Simulation summary

Within r²SCAN, MgTi6C3O6 [P-31m] is found to have a ΔHf of -2.33 eV per atom.
Within the study of doping limits (r2SCAN+rVV10, against HSE06's band edges), NiAs-type MgSe [P63/mmc] is found to have a Fermi-level limit for hole doping, measured upward from the top of the valence band of -0.25 eV and an upper limit of the Fermi level under n-type doping, measured down from the CBM of 0.40 eV.
Rh2ZnTe [P4/nmm] was studied in r²SCAN, where its bulk modulus K equals 40 GPa.
Co2IrPt2 [I4/mmm] was studied in r²SCAN, where its bulk modulus K equals 255 GPa.